| crystal | symmetry | case | theory | remark | isotropic ⁵⁵Mn hyperfine coupling a [MHz] | axial ⁵⁵Mn hyperfine coupling b (A∥ = a + 2b) [MHz] |
|---|---|---|---|---|---|---|
| wurtzite AlN | P63mc | Mn on Al's site, charge 0, spin 2, about C3v symmetry, nucleus: Mn with 4 N at 1.91 to 1.99 Å, part of the defect and with the most spin | PBEsol on HSE06 geometries | transition-metal guests' couplings missed their lab check; the orbital term is left out, and may be large | -88.3 | -29.4 |
| alpha-GaN | - | Mn_Ga–Sc_Ga center, charge +2, spin 1, about Cs symmetry, nucleus: Mn with 4 N at 1.78 to 1.81 Å, part of the defect and with the most spin | DD-PBE0 on HSE06 geometries | transition-metal guests' couplings missed their lab check; the orbital term is left out, and may be large | -78.6 | -6.33 |
| tetragonal rutile SnO2 | - | Mn_Sn defect, charge +1, spin 2, about C2v symmetry, nucleus: Mn with 6 O at 1.85 to 2.05 Å, part of the defect and with the most spin | DD-PBE0 on HSE06 geometries | transition-metal guests' couplings missed their lab check; the orbital term is left out, and may be large | -101 | 4.15 |